DFT results

compound, symmetry, case, theory, remark, ionization potential (IP) [eV]
ordered Ga0.75Al0.25As0.75Sb0.25, R3m, "(11-20) slab, film thickness 6.1 Å", HSEsol, -, 5.42
BaSiTe3, P-1, "(010) slab, film thickness 7.7 Å", r2SCAN, -, 5.28
ordered Cd0.25Zn0.75S, R3m, "(11-20) slab, film thickness 3.9 Å", HSE06, -, 6.84
CaBaSi, Pnma, "(010) slab, film thickness 12.5 Å", PBEsol, -, 2.81
Cd2SPo, I-42d, "(110) slab, film thickness 4.4 Å", optB88-vdW, -, 5.46
YCaSe2F, P4/nmm, "(100) slab, film thickness 4.0 Å", BEEF-vdW, -, 5.46
Ba2SbSnP, P2_1/m, "(010) slab, film thickness 6.9 Å", LDA, -, 3.66
Cr2O3, -, "(010) film, about 8 Å thick", MS-B86bl, not the ground state, 4.02
Ba2PI, R-3m, "(11-20) slab, film thickness 11.7 Å", vdW-DF3-opt2, -, 3.35
Ga6P5Sb, Cm, "(010) slab, film thickness 5.9 Å", r2SCAN, -, 4.97
Ga2Ge2O7, P2_1/c, "(010) slab, film thickness 14.6 Å", vdW-DF3-opt1, -, 7.93
BaC2 (barium carbide), C2/c, "(010) slab, film thickness 9.4 Å", HSE06, -, 4.81
SnMgSr, Pnma, "(001) slab, film thickness 4.4 Å", PBEsol, -, 2.77
ordered Hf0.5Ti0.5Se2, Imma, "(110) slab, film thickness 10.3 Å", HISS, -, 6.31
UNa2I6, R-3, "2D form, 1-layer-thick film", r2SCAN+SOC, -, 6.03
PbK2SeTe, P2_1/m, "(010) slab, film thickness 11.3 Å", PBEsol+D3, -, 4.01